V3HfO9 in Ama2 | the RPA on the spins' coupling (on r2SCAN+U's orbitals) (remark: too small to rank the orders) | RPA ferromagnetic stabilization energy -1 meV per magnetic atom
KBa2IO6 in Fm-3m | HSE | calculated direct gap Eg^dir 4.97 eV